DFT results

WCr2 [Fmmm]
functional: HSEsol+SOC
calculated band gap: 0.0 eV